Within PET-OMAD-S (machine-learned potential), monoclinic Be1 Cd4 S6 Zn1 (Cm, monoclinic) is found to have a formation energy from the elements of -0.7 eV per atom.
Within DFT-PBEsol, tetragonal As1 N1 Y2 (P4/mmm, tetragonal) is found to have a formation energy from the elements of -1.3 eV per atom.
Within r2SCAN+rVV10, orthorhombic Pd1 Pt1 Si2 (Pmc21, orthorhombic) is found to have a theoretical band gap of 0.0 eV.
Ni2C (I4/mcm) (at 8 GPa) was studied in r2SCAN+SOC, where its electronic DOS in a window of about ±0.2 eV centered on the Fermi energy equals 0.325 states/eV per atom.
monoclinic Pt1 Ta5 (C2/m, monoclinic) was studied in DFT-PBEsol (remark: without LO-TO splitting), where its ω_max(Γ) equals 186 cm⁻¹.
Within rVV10, monoclinic Ga2 Hg2 S3 Se1 (Cm, monoclinic) is found to have an electronic DOS in a window of about ±0.2 eV centered on the Fermi energy of 0.437 states/eV per atom.
Within DFT-r2SCAN, orthorhombic Ca1 Pb4 S5 (Immm, orthorhombic) is found to have an atomic volume of 26 Å³/atom.
Measurements on In2Ge2O7 (C2/m) find a band gap of 4.43 eV. thortveitite-type indium digermanate (C2/m, monoclinic) was studied in vdW-DF-cx, where its theoretical minimum direct band gap equals 1.606 eV.
Within HISS, tetragonal selenious anhydride (P42/mbc, tetragonal) (+1.5% shear strain between [110] and [001]) is found to have a theoretical band gap of 5.9 eV.
cubic Al1 Cl6 Cs2 Li1 (Fm-3m, cubic) was studied in DFT (LDA), where its softest optical mode frequency at q = 0 (negative if unstable) equals 64.54 cm⁻¹.
Within rev-vdW-DF2, rhombohedral Ca1 La1 S2 (R-3m, rhombohedral) is found to have an electronic DOS in a window of about ±0.2 eV centered on the Fermi energy of 0.353 states/eV per atom and a mean carrier speed at the Fermi energy of 6.238 10⁵ m/s.
In3PAsBi (Imm2) was studied in DFT-r2SCAN, where its softest optical mode frequency at q = 0 (negative if unstable) equals 31.61 cm⁻¹, its directionally averaged lattice thermal conductivity κL at room temperature equals 5.403 W/m·K and its lattice thermal conductivity (κxx + κyy + κzz)/3 at room temperature with one isotope per element equals 5.407 W/m·K.
Within SOGGA, rhombohedral Mo1 Ta2 W4 (R-3m, rhombohedral) is found to have an atomic volume of 16 Å³/atom.
Within WC, Pt3Al (Pm-3m) is found to have an electronic DOS in a window of about ±0.2 eV centered on the Fermi energy of 0.668 states/eV per atom and a mean carrier speed at the Fermi energy of 3.835 10⁵ m/s.
Within DFT-PBEsol, tetragonal Ag2 Hf1 Ir1 (P4/mmm, tetragonal) is found to have an elastic tensor component C13 of 125.9 GPa, an elastic tensor component C33 of 194.4 GPa, an elastic tensor component C44 of 33.79 GPa, a free-carrier plasma energy averaged over all directions of 4.488 eV, an unscreened plasma energy in the basal plane of 4.753 eV and an unscreened plasma frequency along c of 3.904 eV.
rhombohedral F6 Hg1 Na3 (R3, rhombohedral) was studied in r2SCAN+D3(BJ)-ATM, where its formation energy from the elements equals -2.3 eV per atom.
YZrB4 (P6/mmm) (2 + 2 superlattice) was studied in DFT-PBEsol, where its phonon-limited basal-plane resistivity at room temperature equals 12.17 μΩ cm, its c-axis resistivity due to electron-phonon scattering at room temperature equals 22.79 μΩ cm, its electron-phonon coupling constant λ equals 0.318 and its electronic MFP λe (T = 300 K) equals 13.22 nm.
Within optB86b-vdW, tetragonal O4 Ta1 Ti1 (I41md, tetragonal) is found to have an electronic DOS in a window of about ±0.4 eV centered on the Fermi energy of 0.455 states/eV per atom, a spin polarization near EF of 65.23 % and a max. atomic spin moment ms of 0.753 μB.
Within PBEsol on HSE06 bands with spin–orbit coupling, hexagonal H1 S1 Y1 (P-6m2, hexagonal) is found to have a mobility of holes parallel to the basal plane at room temperature of 405.5 cm²/(V s), a μh along c at room temperature of 131.9 cm²/(V s), a mean in-plane hole mobility at room temperature (plane of strain) of 268.8 cm²/(V s) and a hole mobility μh normal to the plane of strain at room temperature of 405.5 cm²/(V s).
Within revTPSS, Lu2CN2O2 (P63/mmc) (on the lattice of Y2CN2O2) is found to have a theoretical minimum direct band gap of 3.869 eV.
tetragonal Pd1 Ta1 (P4/mmm, tetragonal) was studied in RPA@r2SCAN, where its formation energy from the elements equals -0.3 eV per atom.
Within DFT-HSE06, Cu2AlGaI8 (C2) is found to have a ρ of 4.250 g/cm3, a mean nearest-neighbor separation of 2.577 Å, a cell parameter a of 9.243 Å, a lattice constant b of 11.33 Å, a unit-cell parameter c of 9.246 Å and a conventional-cell β of 90.00 °.
CdPbSeTe (P3m1) (at 3 GPa) was studied in HSE06+D3(BJ), where its theoretical band gap equals 0.3 eV.
Cd4S2TeSe (I-4m2) was studied in DFT (LDA), where its atomic volume equals 21 Å³/atom.
orthorhombic Co1 Pt3 Si8 (Cmmm, orthorhombic) was studied in r2SCAN+SOC, where its atomic volume equals 15 Å³/atom.
tetragonal Al2 Ga1 Zr1 (P4/mmm, tetragonal) was studied in DFT-HSE06, where its theoretical band gap equals 0.0 eV.
As measured, unstrained ZnSe (zincblende, F-43m) has a band gap of 2.7 eV (298 K). zincblende zinc monoselenide (F-43m, cubic) (+2.25% shear strain between [110] and [001]) was studied in sX-LDA, where its theoretical band gap equals 2.2 eV.
Within DFT-r2SCAN, epsilon-Cu3Sn (Pmmn) (+3% shear strain between [010] and [100]) is found to have a mean nearest-neighbor separation of 2.602 Å and a d_min(Cu–first shell) of 2.578 Å.
Within PET-OMAD-S+D3(BJ) (machine-learned potential), tetragonal Ge1 O4 Ti1 (I-4m2, tetragonal) (+1.2% biaxial strain in the (001) plane) is found to have an atomic volume of 11 Å³/atom.
tetragonal ordered In0.6Ga0.4As (I-4m2, tetragonal) (on the lattice of In3Ga2P5) was studied in r2SCANh, where its theoretical band gap equals 1.4 eV.
Within DFT-HSE06, trigonal C1 La1 N2 O2 Y1 (P3m1, trigonal) (at 10 GPa) is found to have an atomic volume of 14 Å³/atom.
Within DFT (LDA), tetragonal Cs1 Na2 S4 Ta1 (I-42m, tetragonal) is found to have a formation energy from the elements of -1.4 eV per atom.